Simulation summary

According to r2SCAN+rVV10, Sc:ZrO₂ in the antipolar Pbca phase, 6.25 cation% Sc, with compensating V_O on 1.56% of O sites (coherent with the (001) plane of the polar phase at -3% biaxial strain, in its own most stable orientation, one SQS supercell (Zr₃₀Sc₂O₆₃)) has an effective coordination number of Sc of 6.3, a mean bond length of Sc of 2.136 Å, an effective coordination number of Zr of 6.7, a mean bond length of Zr of 2.138 Å, an effective coordination number of O of 3.4 and a mean bond length of O of 2.136 Å.